First-principles data

crystal & system & functional & on-site IFC of Cu (softest axis) [eV/Å²] & intermediate principal value of the onsite force-constant tensor Φ$_{ii}$ of the copper atom [eV/Å²] & on-site force constant of Cu along the stiffest direction [eV/Å²] \\
\hline
cubic diamond (carbon) & copper in an interstitial position (Cu$_{i}$), -2 charge state with 1 unpaired e⁻ & r2SCAN & 11.3 & 34.7 & 52.0 \\